Calculations on Li2PdCl6 (space group C2/m, No. 12) with hybrid DFT (HSE06) yield a computed E_gap of 2.01 eV.
With hybrid DFT (HSE06), we obtain for tetragonal CsHF2 a computed E_gap of 8.67 eV.